DFT results

Task: estimate the transition-state theory on optB88-vdW//r2SCAN+rVV10 (no better than guessing on published processes) result for the initial uptake of tricarbonyl(trimethylenemethane)ruthenium after the inhibitor 3-hexyne (100 Pa; a layer with a one-molecule gap in each cell wherever it stays) on clean (0001) face of ruthenium versus the (0001) face of β-Si3N4 carrying 6.0 OH and 6.0 NH groups per square nanometer (partial pressure of the precursor: 10 Pa) (remark: r2SCAN+rVV10 missed its lab check on sticking probabilities; first steps on ideal surfaces, not a film's selectivity; the slab has a lower form; this approach missed its lab check on selectivity; uptake on Ru(0001) is rough; uptake on hydroxylated Si3N4 may be too low).
Answer: log10(rate on Ru(0001) / rate on hydroxylated Si3N4) at 150 °C -2.3

Task: estimate the DD-PBE0 on HSE06 geometries result for a nearest-neighbor Fe_i–H_i pair in diamond cubic silicon (charge 0, spin 3/2, about Cs symmetry, nucleus: Si with 4 Si at 2.36 to 2.39 Å, 2.94 Å from the atom with the most spin).
Answer: site spin magnetisation (Voronoi-cell integration) -0.001 electrons